Simulation summary

compound & space group & method & result \\
\hline
α-Sm2S3 & Pnma & DFT (r2SCAN) & rms displacement at 298 K (Sm, a) 0.084 Å; rms displacement at 298 K (Sm, b) 0.073 Å; rms displacement at 298 K (Sm, c) 0.084 Å; rms displacement at 298 K (S, a) 0.085 Å; rms displacement at 298 K (S, b) 0.083 Å; rms displacement at 298 K (S, c) 0.085 Å \\
CaZnOS & Cmc21 & DFT (r2SCAN) & rms displacement at 298 K (Ca, a) 0.085 Å; rms displacement at 298 K (Ca, b) 0.098 Å; rms displacement at 298 K (Ca, c) 0.090 Å; rms displacement at 298 K (Zn, a) 0.096 Å; rms displacement at 298 K (Zn, b) 0.090 Å; rms displacement at 298 K (Zn, c) 0.092 Å \\
BaSnSr & Pnma, #62 & DFT (r2SCAN) & rms displacement at 298 K (Ba, a) 0.133 Å; rms displacement at 298 K (Ba, b) 0.146 Å; rms displacement at 298 K (Ba, c) 0.137 Å; rms displacement at 298 K (Sr, a) 0.136 Å; rms displacement at 298 K (Sr, b) 0.118 Å; rms displacement at 298 K (Sr, c) 0.121 Å \\
alpha-Bi2O3 & - & DFT (r2SCAN) & rms displacement at 298 K (Bi, a) 0.090 Å; rms displacement at 298 K (Bi, b) 0.097 Å; rms displacement at 298 K (Bi, c) 0.099 Å; rms displacement at 298 K (O, a) 0.105 Å; rms displacement at 298 K (O, b) 0.121 Å; rms displacement at 298 K (O, c) 0.105 Å \\